DFT-r2SCAN gives a metal with a share of the trapped electrons at an O vacancy (charge 0) in amorphous In-Ga-Zn-O (In:Ga:Zn = 2:1:3) (remark: such values missed their lab check, which had only other elements; a learned potential made the glass; some sites may ionize in a larger cell; some sites include a lasting rearrangement of the glass) a mean magnitude of the ¹¹⁵In quadrupolar coupling constant C_Q over the 5 sites coordinated by 5 O of 219 MHz.
LAK on r2SCAN geometries gives the nearest metal to an H on metal at an O vacancy holding two H (charge 0) in amorphous In-Ga-Zn-O (In:Ga:Zn = 4:1:1) (remark: such values missed their lab check, which had only other elements; a learned potential made the glass; some sites include a lasting rearrangement of the glass) a mean absolute nuclear quadrupole coupling constant C_Q of indium-115 across 10 sites where that atom is indium of 223 MHz, a lower end of the range of ¹¹⁵In C_Q magnitudes at 10 indium sites of 75 MHz, an unsigned quadrupolar coupling C_Q of the ¹¹⁵In nucleus, greatest value among 10 sites where the species is In of 304 MHz, a ¹¹⁵In C_Q magnitude std. dev. (1σ, 10 In sites) of 65 MHz, an average of abs(C_Q) for indium-115 over the 4 sites where it is bound to 4 O and 1 H of 259 MHz and an average of abs(C_Q) for indium-115 over the 5 sites where it is bound to 5 O and 1 H of 193 MHz.
LAK on r2SCAN geometries predicts that a metal with a share of the trapped electrons at interstitial H (charge -1; with two electrons trapped on metals) in amorphous In-Ga-Zn-O (In:Ga:Zn = 1:1:4) (remark: such values missed their lab check, which had only other elements; a learned potential made the glass; some sites may ionize in a larger cell; some sites aren't minima in HSE06; some sites include a lasting rearrangement of the glass; most sites are probably less stable than at charge +1) has a mean absolute nuclear quadrupole coupling constant C_Q of indium-115 across 26 sites where that atom is indium of 306 MHz, a lower end of the range of ¹¹⁵In C_Q magnitudes at 26 indium sites of 172 MHz, an unsigned quadrupolar coupling C_Q of the ¹¹⁵In nucleus, greatest value among 26 sites where the species is In of 498 MHz, a ¹¹⁵In C_Q magnitude std. dev. (1σ, 26 In sites) of 94 MHz, a mean magnitude of the ¹¹⁵In quadrupolar coupling constant C_Q over the 12 sites coordinated by 3 O of 314 MHz and a mean magnitude of the ¹¹⁵In quadrupolar coupling constant C_Q over the 10 sites coordinated by 4 O of 285 MHz.
DFT-r2SCAN predicts that the nearest metal to an H on metal at an O vacancy holding one H (charge -1; with two electrons trapped on metals) in amorphous In-Zn oxide (In:Zn = 5:1) (remark: such values missed their lab check, which had only other elements; a learned potential made the glass; most sites may ionize in a larger cell; some sites aren't minima in HSE06; most sites are probably less stable than at charge +1) has a mean absolute nuclear quadrupole coupling constant C_Q of indium-115 across 11 sites where that atom is indium of 296 MHz, a lower end of the range of ¹¹⁵In C_Q magnitudes at 11 indium sites of 152 MHz, an unsigned quadrupolar coupling C_Q of the ¹¹⁵In nucleus, greatest value among 11 sites where the species is In of 427 MHz, a ¹¹⁵In C_Q magnitude std. dev. (1σ, 11 In sites) of 101 MHz, an average of abs(C_Q) for indium-115 over the 7 sites where it is bound to 4 O and 1 H of 325 MHz and an average of abs(C_Q) for indium-115 over the 3 sites where it is bound to 5 O and 1 H of 186 MHz.